With PBEsol, we obtain for a neutral Hg vacancy in intermetallic LiHg (R3̄m) (32-atom host supercell, Li-rich regime) a formation energy of 0.09 eV.